Q: What does r2SCAN give for KBa2Ta3O10 (space group P4/mmm)?
A: The 2p-projected electron count per O site in the occupied bands is 5.0 and the VBM-referenced center of mass of the occupied O 2p partial DOS is -2.08 eV.

Q: What does r²SCAN+rVV10 give for RbPdVS4 (space group I4/mcm)?
A: The 4p-projected electron count per Rb site in the occupied bands is 6.0, the VBM-referenced center of mass of the occupied Rb 4p partial DOS is -10.02 eV, the 4d-projected electron count per Pd site in the occupied bands is 8.8, the VBM-referenced center of mass of the occupied Pd 4d partial DOS is -2.42 eV, the 3d-projected electron count per V site in the occupied bands is 3.8 and the VBM-referenced center of mass of the occupied V 3d partial DOS is -2.56 eV.